First-principles data

Co2CuIn4 [C2/m] (lattice parameters set to Co2CuAl4 values) was studied in DFT (r2SCAN), where its density of states within about 0.2 eV of the Fermi energy equals 0.514 states/eV per atom, its spin polarization P close to the Fermi level equals -45.79 % and its largest local spin magnetic moment μ_spin equals 1.021 μB.
Ir3AgCu2 [P3m1] (+1% (10-10) biaxial strain) was studied in DFT (LDA), where its density of states within about 0.2 eV of the Fermi energy equals 0.840 states/eV per atom.
Within DFT (r2SCAN), La2Ni4CoSi3 [P-4m2] is found to have a density of states within about 0.2 eV of the Fermi energy of 0.730 states/eV per atom, a spin polarization P close to the Fermi level of -15.27 % and a largest local spin magnetic moment μ_spin of 1.942 μB.
kotulskite (PdTe) [P6_3/mmc] (under +2.25% shear between [1-100] and [0001]) was studied in DFT-PBEsol, where its density of states within about 0.2 eV of the Fermi energy equals 0.493 states/eV per atom, its mean magnitude of the group velocity on the Fermi surface equals 6.033 10⁵ m/s, its energy difference ΔE with respect to the unstrained lattice equals 0.689 meV per atom and its stress in shear equals 0.472 GPa.
TiPtGe2 [Pmc2_1] (under uniaxial strain of -1.5% in the [010] direction) was studied in DFT-PBEsol, where its density of states within about 0.2 eV of the Fermi energy equals 0.563 states/eV per atom, its energy difference ΔE with respect to the unstrained lattice equals 1.357 meV per atom and its uniaxial stress (+ tensile, − compressive) equals -1.736 GPa.
Co2Sn [P6_3/mmc] (lattice parameters set to Co2Ge values) was studied in LAK, where its density of states within about 0.2 eV of the Fermi energy equals 0.870 states/eV per atom, its spin polarization P close to the Fermi level equals -47.87 % and its largest local spin magnetic moment μ_spin equals 1.305 μB.
Ti4NbCu3 [P4/mmm] was studied in DFT (r2SCAN), where its density of states within about 0.2 eV of the Fermi energy equals 0.947 states/eV per atom, its spin polarization P close to the Fermi level equals 4.67 % and its largest local spin magnetic moment μ_spin equals 0.796 μB.
Within rMS-RPBEl, Cu4CoAl5 [P4/mmm] is found to have a density of states within about 0.2 eV of the Fermi energy of 0.221 states/eV per atom, a spin polarization P close to the Fermi level of 4.74 % and a largest local spin magnetic moment μ_spin of 0.831 μB.
Au5In2Sn2 [P-3m1] (at a pressure of 0.5 GPa) was studied in DFT-PBEsol (remark: doubtful), where its density of states within about 0.2 eV of the Fermi energy equals 0.335 states/eV per atom.
Pt5PbP [P4/mmm] (-1.2% (110) biaxial strain) was studied in rVV10, where its density of states within about 0.2 eV of the Fermi energy equals 0.363 states/eV per atom.
Within hybrid DFT (HSE06), Co3Ni3Cu [Cm] (on the lattice of Co3Pt3Cu) is found to have a density of states within about 0.2 eV of the Fermi energy of 0.260 states/eV per atom, a spin polarization P close to the Fermi level of -14.04 % and a largest local spin magnetic moment μ_spin of 2.416 μB.
SnPtS3Te [P3m1] (under uniaxial strain of +0.8% in the [11-20] direction) was studied in DFT (LDA), where its density of states within about 0.2 eV of the Fermi energy equals 0.246 states/eV per atom.